AlN(10-10), with one NH2 on each top Al and one H on each top N, band of the C-C stretch of CH3 bonded to C (mixed with the N-C stretch of CH2 bonded to C and N; rock of CH3 bonded to C; the lower in wavenumber of 2 such; 3 modes per cell) at the reacting site after the step N-H* + Hf(NEtMe)4 → N-Hf(NEtMe)3* + HNEtMe, 0.9 nm² cell by DFT (PBEsol) (remark: not checked against measurements; the product may have lower forms) → surface-normal component of the infrared intensity per cell 1.9 km/mol
a (001) superlattice of perovskite CaTiO3 and CaHfO3, 1 and 1 cation planes in turn, stress-free, space group P21 by r²SCAN+rVV10 (remark: not checked against measurements) → Ti-site ECoN 5.6, largest titanium shift from the ideal position 0.12 Å, average Hf–ligand bond length 2.064 Å, shortest Hf–ligand distance 2.051 Å, Hf-site ECoN 6, largest hafnium shift from the ideal position 0.01 Å
monoclinic HfO2 (P21/c), Si on Hf's site next to Y on Hf's site, charge -1 by r2SCAN meta-GGA (remark: such values missed their lab check) → initial-state O 1s core-level binding energy shift relative to the pristine crystal for an atom 4.3 Å from the defect center -0.31 eV
low-density a-InGaZnO₄ (ρ = 5.24 g/cm³), O atom (neighbours Zn at 2.12 Å (which has 4 O), In at 2.12 Å (5 O), In at 2.16 Å (3 O), Zn at 2.27 Å (4 O); 2.98 Å from the defect) at an O vacancy holding one H (charge 0; as H on metal; the missing O was bonded to 1 In, 1 Ga and 1 Zn; nearest metals In at 1.5 Å, Ga at 1.8 Å, Zn at 2.2 Å, Zn at 3.4 Å and Zn at 3.5 Å) by r2SCAN meta-GGA (remark: not checked against measurements; a learned potential made the glass; this form is never the stable one in HSE06) → A_iso(¹⁷O) -55.3 MHz, smallest-magnitude ¹⁷O A-tensor principal component -47.7 MHz, ¹⁷O HFC tensor principal value of intermediate magnitude -48.2 MHz, largest-magnitude principal value of the ¹⁷O hyperfine tensor -69.9 MHz
the reaction SiH3Cl* → SiH3* + Cl* on Co/Si-terminated CoSi(100) precovered with 3.4 CO per nm², 1.17 nm² cell by harmonic transition-state theory on r²SCAN+rVV10//rev-vdW-DF2 (remark: the same calculation in rev-vdW-DF2 missed its lab check on clean surfaces' barriers; the barrier may be too high, as the path starts above the reactants' lowest state; the slab's lower magnetic state isn't used) → log10 k_b (s⁻¹ per site, unit coverages) at 300 °C 6.8, log10 of the unblocked reaction probability per gas-surface encounter at 300 °C (no blocking by the layer) 0.0
gas-phase dissociation ZrPh(OMe)3 → Zr(OMe)3 + Ph by ωB97M-V//ωB97X-D3(BJ) (remark: not checked against measurements) → D_0 3.53 eV
Si-site Mg at the coincidence heterointerface of CoSi₂(111) (Si termination) with Si₃N₄(0001) (β phase), substitutional at the Si site under greatest compression, 0.49 nm² per solute, 4:1 supercell matching, rotation 0°, in-plane strain in Si₃N₄ of -1.2% and -1.2% by r2SCAN meta-GGA (remark: not checked against measurements; an idealized interface, with no sites tried inside the Si3N4; depends on the coverage, as the cell is narrow) → ΔE_seg from a substitutional site in bulk CoSi₂ (negative = attractive) -0.03 eV
the reaction CH3CH2I* → C2H5* + I* on Mo(110) precovered with 10.7 F per nm², 1.12 nm² cell by r²SCAN+rVV10//rev-vdW-DF2 (remark: the same calculation in rev-vdW-DF2 missed its lab check on clean surfaces' barriers; the layer rearranges into a higher form than its reference, and a lower one may exist; the layer has a lower arrangement that the search missed; further bonds break past the saddle) → transition-state energy relative to the separately adsorbed products 2.04 eV
N diffusion away from the bulk at the Sc-terminated ScSi(010) surface, lattice axes ordered c < a < b, the least strongly bound of 5.2 N/nm² adsorbed atoms (3 per cell), the others staying on the surface, from its preferred site 2.15 to 4.3 Å below the surface up to its preferred site in the top 2.15 Å by RPBE + harmonic transition-state theory on rescaled rev-vdW-DF2 geometries and vibrations (remark: not checked against measurements) → decimal logarithm of the rate constant k in reciprocal seconds at 200 °C 0.4, decimal logarithm of the rate constant k in reciprocal seconds at 300 °C 2.6, decimal logarithm of the rate constant k in reciprocal seconds at 400 °C 4.1
reaction Pt(CH3)(Cp)* → Pt(Cp)* + CH3* on Pt(111) by RPBE//rev-vdW-DF2 (remark: this method puts whole depositions too far uphill; an adsorbate's ring lies on the surface, and has nearly left its metal) → reaction energy relative to isolated adsorbed species, without coadsorbate interactions -0.65 eV
initially clean Ge(100)-p(2×2) (asymmetric dimers) with 1.6 Cl/nm² added, recoil ejection of Cl from the surface, outward normal impulse on an outermost chlorine atom bound to 1 surface germanium atom, recoil energy 4.011 eV, one trajectory in a 1.28 nm² simulation cell at 0 K by r²SCAN molecular dynamics → peak restoring force on Cl 2.19 eV/Å, upward shift of the chlorine atom where the force is largest 0.58 Å, outgoing angle θ_out measured from the normal as the Cl gets clear of the surface 15 degrees, in-plane E_k of the Cl recoil as it escapes the surface 0.04 eV, kinetic energy in the slab upon escape of the chlorine atom 0.14 eV, largest displacement of any substrate atom when the chlorine atom breaks free of the surface 0.39 Å
a single Ir adatom on bare InP(110) by rev-vdW-DF2 (remark: the same calculation in r2SCAN+rVV10 missed its lab check on barriers; the adatom is metastable, as it's lower once it enters or rearranges the surface; it may sink or react before it hops; it lies within the top layers, so is no ordinary adatom; probably depends on the cell's size) → adatom migration barrier for hopping in the most favourable direction 0.957 eV
a-HfSiO₄, reaction Hf-O + HBr → Hf-Br + H-O of one molecule with one Hf-O bond, cleavage of one 1.99 Å bond chosen for a low-lying transition state, between an attacked Hf bonded to 5 O and a leaving O bonded to 1 Si and 1 Hf with a bond angle of 109° by rev-vdW-DF2 on r²SCAN+rVV10 geometries (remark: the same calculation in r2SCAN+rVV10 missed its lab check on reaction energies; a learned potential made the glass; other bonds change too; the search is unsure in glasses with a metal; the attacked bond doesn't fully break) → reaction energy ΔE referenced to the isolated molecule and the bare glass, negative if favorable -0.69 eV
Q³ α-cristobalite SiO₂(101) surface (4.9 SiOH nm⁻²), band of the rock of CH3 bonded to Si (the highest in wavenumber of 3 such; 3 modes per cell) at the reacting site before the step O-SiMe3* + WF6 → O-WF5* + SiMe3F (earlier: SiMe3(NMe2) binds at O-H and loses NMe2 as HNMe2), computational cell 1.6 nm² in area by DFT (PBEsol) (remark: not checked against measurements) → surface-normal component of the infrared intensity per cell 32 km/mol
insertion reaction RuCl₂(CO)₃ + SiF₂ → Ru(SiClF₂)Cl(CO)₃ in the gas phase by transition-state theory with Eckart tunneling on ωB97M-V//ωB97X-D3(BJ) (ωB97X-V for some structures) (remark: this method missed its lab check on rates; in ωB97M-V at 300 °C it's limited by collisions, so only an upper bound; part of the path wasn't followed, so the barrier may be higher; overstated, as the saddle lies below the reactants; may be far slower at low pressure) → log10 of the high-pressure-limit rate constant (cm³ molecule⁻¹ s⁻¹) at 100 °C -9.5, log10 of the high-pressure-limit rate constant (cm³ molecule⁻¹ s⁻¹) at 200 °C -9.5, log10 of the high-pressure-limit rate constant (cm³ molecule⁻¹ s⁻¹) at 300 °C -9.4, log10 of the high-pressure-limit rate constant (cm³ molecule⁻¹ s⁻¹) at 400 °C -9.4
step Si₂H₆* + F* → SiH₃SiH₂* + HF* on Ir(211) with a preadsorbed F coverage of 12.8 nm⁻², slab area 1.09 × 10⁻¹⁴ cm² per cell by rev-vdW-DF2 (remark: the layer rearranges into a higher form than its reference, and a lower one may exist; an earlier saddle may be higher) → d(Si–H) at the transition state for the bond being cleaved 2.34 Å, forming H-F bond distance at the TS 1.34 Å, magnitude of the imaginary vibrational wavenumber at the saddle point, slab kept rigid 870 cm^-1, transition-state net Bader charge of the adsorbate 0.77 e